First-principles data

crystal, space group, method, E_form [eV atom⁻¹]
SeS2, C2, r2SCAN, 0.05